First-principles data

Crystal  Space group  Method  Calculated SOC-corrected band gap [eV]
Na4CrIr3S8  No. 166  HSE06 hybrid DFT  2.05
Ir2TiSi  No. 63  r2SCAN meta-GGA  0.00
La6P3TeS2  No. 12  r²SCAN+rVV10  0.00
La2Ir4AlSn3  No. 115  r2SCAN meta-GGA  0.00